Simulation summary

HfZr3N2 (P-3m1), (0001) surface; r²SCAN; vacuum work function: 4.36 eV
zeta-Ta4C3 (R-3m), (10-17) surface; r²SCAN; vacuum work function: 3.85 eV
Bi4Ti3Ca(001) (Fmmm); r²SCAN; vacuum work function: 3.33 eV
PdAu (Pmma), (111) surface; r²SCAN; vacuum work function: 5.31 eV
YGa2 (P6/mmm), (10-11) surface; r²SCAN; vacuum work function: 4.09 eV
hcp Cd(0001); r2SCAN+rVV10; vacuum work function: 3.98 eV [observed: Cd (P63/mmc): work function 4.1 eV (average value)]
UB4 (P4/mbm), (201) surface; r2SCAN+rVV10; vacuum work function: 3.56 eV [observed: UB4 (P4/mbm): work function 3.38 eV (298 K)]
Ti2Ba3O6(001) (I4/mmm); PBEsol; vacuum work function: 1.74 eV